Within r²SCAN, the (100) face of orthorhombic PtZrGe2 (Pmn21, no. 31) (6.2 Å thick film) (remark: doubtful: it includes the strain energy of another functional's geometry) is found to have a surface energy per unit area of 1.30 J/m^2.
Within r²SCAN, the (100) surface of MgGeO3 (C2/m) (18.5 Å film) (remark: doubtful: it includes the strain energy of another functional's geometry) is found to have a surface energy per unit area of 0.45 J/m^2.
The (11-20) face of hexagonal MoP (molybdenum phosphide) (P63/mmc, no. 194) (6.4 Å thick film) was studied in GGA-PBEsol, where its surface energy per unit area equals 2.42 J/m^2.
The (001) face of cubic scandium nitride (13.5 Å thick film) was studied in GGA-PBE, where its surface energy per unit area equals 1.18 J/m^2.